amorphous InGaZnO4, O atom (of a hydroxyl; neighbours Ga at 1.96 Å (which has 4 O), Zn at 2.03 Å (4 O), Zn at 2.32 Å (4 O); H at 0.974 Å; 0.97 Å from the defect) at an O vacancy holding two H (charge +2; as one H on metal and a hydroxyl; the missing O was bonded to 1 Ga and 3 Zn; nearest metals Zn at 1.8 Å, Zn at 1.9 Å, Zn at 2.7 Å, Ga at 3.1 Å and In at 3.4 Å) by DFT-r2SCAN (remark: such values missed their lab check; a learned potential made the glass; the sign means little, as η is near 1) => quadrupole coupling C_Q of ¹⁷O -5.33 MHz, field-gradient asymmetry η 0.92
α-Al2O3 (R-3c), C on O's site, charge 0, spin 1, about C2 symmetry, nucleus: Al with 5 O at 1.83 to 2.06 Å and 1 C at 2.09 Å, 2.09 Å from the atom with the most spin, mean of 2 alike by DFT-HSE06 (remark: the isotropic part lacks core polarization) => principal ²⁷Al hyperfine value (smallest in size) 31.3 MHz, principal ²⁷Al hyperfine value (middle in size) 31.5 MHz, principal ²⁷Al hyperfine value (largest in size) 50.6 MHz
amorphous In-Ga-Zn oxide (In:Ga:Zn = 10:1:1), O atom (bonded to 3 In and 1 Ga; 3.21 Å from the defect) at interstitial H (charge +1; as a hydroxyl; nearest metals In at 2.5 Å, In at 2.6 Å, In at 2.8 Å, In at 2.9 Å and In at 2.9 Å) by DFT-r2SCAN (remark: not checked against measurements; a learned potential made the glass; the structure isn't a minimum in HSE06; includes a lasting rearrangement of the glass; without the cell's charged background, about 0.2 eV higher per unit of positive charge; with the core hole its sign may differ) => initial-state O 1s binding-energy shift (relative to its element's mean in the defect-free film) 0.26 eV, initial-state O 1s binding-energy shift (relative to the same atom without the defect) -0.04 eV
the reaction CH3N(CH)CH2* → CH3N(C)CH2* + H* on Ir(111) by r²SCAN+rVV10//rev-vdW-DF2 (remark: the same calculation in rev-vdW-DF2 missed its lab check) => activation barrier from the adsorbed reactant 0.65 eV